DFT results

[DFT-r2SCAN] low-density amorphous InGaZnO4 (5.53 g/cm³), Ga atom (bonded to 4 O at 1.81 to 1.90 Å), defect-free, melt-quenched sample 8 (remark: such values missed their lab check; a learned potential made the glass): gallium-71 quadrupolar coupling C_Q = 18.7 MHz, η (EFG) = 0.47